α-quartz SiO2 [P3_221], defect pair of S replacing O and C replacing Si, charge -1, spin 1/2, about C1 symmetry, nucleus: C with 3 O at 1.33 to 1.36 Å, part of the defect and with the most spin | r2SCAN on HSE06 geometries (remark: a lower, rearranged state exists; in a test radical the isotropic part was over 25% off the all-electron value) | carbon-13 contact hyperfine coupling: 507 MHz | dipolar ¹³C hyperfine coupling constant T (A∥ = a_iso + 2T): 71.5 MHz
otherwise H-covered Ge(110), reaction F* + H* → HF(g) (recombinative desorption) at two bonded surface atoms (Ge-F and Ge-H), 1.36 nm² cell | r2SCAN+rVV10 | R(F-H) in the transition-state geometry, new bond: 1.24 Å | d(Ge–H) at the TS (bond cleaved): 1.81 Å | d(Ge–F) at the TS (bond cleaved): 2.02 Å | lower bound on the imaginary vibrational wavenumber of the transition state: 1132 cm⁻¹
hydrogen-covered (0001) face of 4H-SiC with bilayer-height steps, band of the C-H stretch of CH bonded to three Si (2 modes per cell) at the reacting site before the step H* + H* → H2(g) (at two neighbouring atoms of a step's edge (C-H and C-H); with very narrow terraces), 2.6 nm² cell | r2SCAN+rVV10 (remark: not checked against measurements) | infrared intensity I⊥ (per cell, field perpendicular to the surface plane): 0.0 km/mol
the reaction IrCp(CO)2* → IrCp(CO)* + CO* on Ir(211) precovered with 7.7 O per nm², 1.82 nm² cell | harmonic transition-state theory on r2SCAN+rVV10//rev-vdW-DF2 (remark: the same calculation in rev-vdW-DF2 missed its lab check on clean surfaces' barriers; an adsorbed state may be short-lived; may be too fast, as any rise to the separated fragments isn't counted) | base-10 logarithm of the forward reaction rate constant in s⁻¹ at 200 °C: 11.9 | base-10 logarithm of the forward reaction rate constant in s⁻¹ at 300 °C: 11.9 | base-10 logarithm of the forward reaction rate constant in s⁻¹ at 400 °C: 11.9
ZnTe, Sn replacing Zn, net spin 1 μB at charge +1 and 0 μB at charge 0 | HSE06 | offset ΔQ of the potential energy curve minima for charge states +1 and 0: 3.57 amu^½ Å | largest atomic displacement between the +1 and 0 charge states: 0.14 Å
cluster-model (Si10, H-capped, (111)-like) corner SiH-Si bond under oxidation by ClO⁻ in aqueous solution, 3 further explicit waters, etchant at 1 mol/L, multistep oxidation | PBE0-D3(BJ)/SMD//B3LYP-D4 (remark: this method missed its lab check; the change with temperature is unreliable; only the oxidant's O transfer was searched, and its Cl transfer may be much faster) | log10 of the Eyring rate constant per bond (s⁻¹) at 80 °C and 1 M etchant: 3.6
glassy Sc2O3, one He atom, at one cell's bottleneck, in a ring of 5 Sc and 5 O atoms, centred 1.62 Å from the nearest atom of the undisturbed glass, closest contact He to O 2.03 Å | transition-state theory on r2SCAN+rVV10 (remark: not checked against measurements; a learned potential made the glass; bonds of the glass change; uncertain by an order of magnitude or more; a real film may be far more permeable) | log10 permeability coefficient (mol m⁻¹ s⁻¹ Pa⁻¹) for that cell at 25 °C, dilute gas: -43.2 | log10 permeability coefficient (mol m⁻¹ s⁻¹ Pa⁻¹) for that cell at 200 °C, dilute gas: -32.2 | log10 permeability coefficient (mol m⁻¹ s⁻¹ Pa⁻¹) for that cell at 400 °C, dilute gas: -26.7
adsorbate-free Rh(111), band of the C-H stretch of CH bonded to two C and Rh (the lower in wavenumber of 2 such; one mode per cell) at the reacting site before the step C5H5* + H* → CpH (earlier: CpH dissociates at a bond to H), 1.0 nm² cell | r2SCAN+rVV10 (remark: such values missed their lab check in r2SCAN+rVV10) | harmonic vibrational frequency: 3111 cm⁻¹ | band position with Morse anharmonic correction: 2981 cm⁻¹ | vibrational wavenumber in the harmonic approximation with hydrogen exchanged for deuterium: 2294 cm⁻¹
Co/WC(0001) (W-terminated, clean), single adatom | RPBE (remark: the same calculation in r2SCAN+rVV10 missed its lab check on barriers) | surface migration energy by the hopping mechanism, easiest direction: 0.407 eV
Ru(0001), with a quarter layer of O in hcp hollows (2×2), C atom (bonded to 2 H, N and C; C-N 1.49 Å, C-C 1.52 Å; one of 2 alike) of intact adsorbed SiH2(NEt2)2, coverage 0.57 per nm² | r2SCAN ΔSCF on r2SCAN+rVV10 geometries (remark: its lab check passed, but had no case like this; partly dissociated, with a bond stretched by over 18%; at best metastable, as a reacted form is lower; a bond of the surface opens) | BE(C 1s) relative to the Fermi edge with single-line experimental calibration: 285.80 eV
adsorbate-free Mo(110), O atom (bonded to C, and to 2 Mo of the surface; one of 2 alike) of intact adsorbed Cr(CO)6, coverage 0.89 per nm² | RPBE ΔSCF on r2SCAN+rVV10 geometries (remark: its lab check passed, but had no case like this) | BE(O 1s) relative to the Fermi edge with single-line experimental calibration: 531.33 eV
bixbyite In2O3 [Ia-3], Co replacing In, S6-symmetric In site, charge +1, 1 unpaired electron, no free-carrier scattering, 1e20 defects/cm³ | r2SCAN + T-matrix and Boltzmann transport (remark: this method missed its lab check on dopants that give free carriers; leaves out scattering by the defect's spin or reorientation; the change in the bonds probably reaches beyond the atoms calculated) | κL (300 K, defect mass perturbation only): 13.1 W m⁻¹ K⁻¹
amorphous Al3O3N with one added Ti atom, charge +2, Fermi level at mid-gap, mean over cells' lowest sites | HSE06 on r2SCAN geometries (remark: not checked against measurements; a learned potential made the glass) | solution energy with a gas-phase Ti atom as reference: -4.91 eV
AlN, defect pair of Sc replacing Al and Ca replacing Al, charge +1, spin 1, about Cs symmetry, nucleus: N with 3 Al at 1.90 to 1.94 Å and 1 Ca at 2.22 Å, with the most spin, mean of 2 alike | r2SCAN on HSE06 geometries | ¹⁴N quadrupole coupling constant e²qQ/h: 4.67 MHz | net spin within the atom's Voronoi cell: 0.694 electrons
θ-CuAl2 (112)[1-10] STGB containing Sn substituted for Cu, 1.21 solute atoms per nm² | PBEsol (remark: not checked against measurements; may include another fault beside the boundary; a lower structure may exist) | energy of segregation from the same kind of site in bulk CuAl2 to the most stable site (negative if bound): -0.36 eV
amorphous oxide with a metal composition of In:Ga:Zn = 10:1:1, In atom (bonded to 6 O; 3.71 Å from the defect) at interstitial H (charge -1; as H on metal; nearest metals In at 1.8 Å, Ga at 2.3 Å, In at 2.9 Å, In at 2.9 Å and In at 3.7 Å) | HSE06 on r2SCAN geometries (remark: such values missed their lab check, which had only other elements; a learned potential made the glass; usually not the lowest form at this charge) | ¹¹⁵In quadrupolar coupling constant C_Q: 404 MHz